Computed values

With r²SCAN, we obtain for RhPt5Zn4 in P4/mmm a D(E$_F$) of 0.36 per eV per atom.

Calculations on Ni3Bi2Se2 in R-3m with r²SCAN yield a formation enthalpy of -0.15 eV atom⁻¹.

Calculations on La5Sb2 in C2/c with r²SCAN+rVV10 yield a 5p-projected electron count per Sb site in the occupied bands of 3.5 and an E$_F$-referenced center of mass of the occupied Sb 5p partial DOS of -2.71 eV.

With r²SCAN+rVV10, we obtain for C$_{10}$H$_{13}$N$_5$O$_4$ in P2$_1$ a 2p-projected electron count per N site in the occupied bands of 3.6 and a mean energy of the filled nitrogen 2p states measured from the valence band edge of -4.58 eV.

With r²SCAN, we obtain for Sc3Zn3Al2 in Cmcm a Sc 3d partial density of states at the Fermi level per eV per Sc atom of 1.20, a Zn 3d partial density of states at the Fermi level per eV per Zn atom of 0.019 and an Al 3p partial density of states at the Fermi level per eV per Al atom of 0.30.

With r²SCAN, we obtain for CaPdAsO6 in P312 an average Bader volume of Ca of 12.2 Å³, an average Bader volume of Pd of 10.7 Å³, an average Bader volume of As of 5.8 Å³ and an average Bader volume of O of 13.4 Å³.

With r²SCAN, we obtain for Ba$_2$Ga$_3$Al$_4$Ge in P$\bar{4}$m2 an interband contribution to ε$_2$ at 3 eV of 18 and an interband contribution to ε$_2$ at 5 eV of 5.4.

Calculations on Cs$_2$RbHg$_2$F$_7$ in I4/mmm with r²SCAN yield a ΔE(VB1–VB2) of 0.00 eV.